Simulation summary

Formula	Case	Theory	Remark	Log10 of the net rate per site in s⁻¹, ignoring competing reactions (150 °C)	Log10 of the net rate per site in s⁻¹, ignoring competing reactions (250 °C)	Log10 of the net rate per site in s⁻¹, ignoring competing reactions (350 °C)
clean (111) facet of Cu	reaction [C6H5S]* + Ru(tmm)(CO)3 → [C6H5S]Ru(tmm)(CO)2* + CO (Ru(tmm)(CO)3 = tricarbonyl(trimethylenemethane)ruthenium) at a full inhibitor layer of benzenethiol (bound by PhSH → C6H5S* + ½ H2; 5.4 per nm²), 10 Pa gas pressure, 1.48 nm² cell	transition-state theory on optB88-vdW//r²SCAN+rVV10	not checked against measurements; from a constrained structure, not a true saddle; the final products' energy is unknown; with estimated vibrations	-110.3	-89.4	-75.1
clean (0001) facet of Ru	reaction [C6H13S]* + Hf(NMe2)4 → NMe2* + [C6H13S]Hf(NMe2)3 (Hf(NMe2)4 = tetrakis(dimethylamido)hafnium) at a full inhibitor layer of hexanethiol (bound by HexSH → C6H13S* + ½ H2; 5.7 per nm²), less one molecule per cell,, 10 Pa gas pressure, 1.57 nm² cell	transition-state theory on optB88-vdW//r²SCAN+rVV10	not checked against measurements; from a constrained structure, not a true saddle; the final products' energy is unknown; with estimated vibrations	-55.7	-46.4	-40.0